Simulation summary

r2SCAN+rVV10 predicts that Bi2Ga4O10 in No. 18 has a density of 7.08 g/cm³, an energy above competing phases of 46 meV/atom and a cohesive energy of 4.59 eV/atom.
GGA-PBEsol gives a (110) slab of AlFeTi in No. 63 a surface energy of 2.28 J/m².
r²SCAN gives PdCo4Mn3 in No. 38 a largest atomic moment of 3.59 μB, a magnetisation of 2.16 T, a size of the spin polarisation at Fermi level of 14 % and a lead of parallel spins over the best other order of 85 meV per magnetic atom.
r²SCAN predicts that a (001) slab of LiK3Ge4 in No. 62 has a surface energy of 0.34 J/m².
r2SCAN+rVV10 predicts that BiB2Se6 in No. 13 has a formation energy of -0.20 eV per atom.
r²SCAN predicts that Cu2SrO2 in No. 141 has a density of 5.62 g/cm³ and a cohesive energy of 4.58 eV/atom. Measurements on it find a density of 5.51 g/cm³ (single crystal, direct density measurement).
r²SCAN gives ZrAu4O4 in No. 1 a formation energy of -1.24 eV per atom.
PBEsol+DMFT at 600 K with a fixed double counting predicts that MgHfVN3 in P21/m (double counting: fixed, bands: pbesol, kelvin: 600) has a magnetic ions' share of the states at the poorer edge of the gap by DMFT, taken as 0 if there is no gap or a wide band sets it of 0.00 %.
GGA-PBEsol predicts that Al8Fe3Mn in No. 136 has a calculated band gap of 0.00 eV.
r2SCAN+rVV10 predicts that a (210) slab of CuAu-type BiNa has a surface energy of 0.46 J/m².
r²SCAN predicts that Hf3BN5 in No. 143 has a net magnetic moment of 0.00 μB per atom.
r2SCAN+rVV10 gives W2Te3 in R-3 a formation energy of 0.04 eV per atom.